{"compound": "gaseous Ru(NMe2)2⁺", "system": "doublet, cation of: bis(dimethylamido)ruthenium", "method": "PBE0-D3(BJ)//ωB97X-D3(BJ)", "ΔEel(doublet → quartet) [eV]": 0.18}
{"compound": "MeOH adsorbed on bare CoSi2(111), ending in a Si-Co-Si trilayer", "system": "coverage 0.91 per nm², intact", "method": "vdW-DF2", "remark": "not checked against measurements", "adsorption energy, defined as E(adsorbate/surface) − E(surface) − E(free adsorbate) [eV]": -0.28}
{"compound": "initially bare Al(110), after adsorbing 2.2 S per nm²", "system": "reaction 1/2 S2(g) → S(surface), 0.90 nm² cell", "method": "RPBE//r²SCAN+rVV10", "remark": "r2SCAN+rVV10 missed its lab check", "cumulative average reaction energy up to this coverage, starting from zero [eV]": -2.03, "coverage-averaged reaction energy, 1.1 nm⁻² → this coverage [eV]": -1.90}
{"compound": "zinc blende GaN with Be on 6.25% of the cation sites and compensating vacancies on 2.08% of the N sites", "system": "stress-free, one quasi-random Ga45Be3N47 cell", "method": "r²SCAN", "remark": "not checked against measurements", "relative energy (wurtzite phase = 0) [meV per formula unit]": -3.6}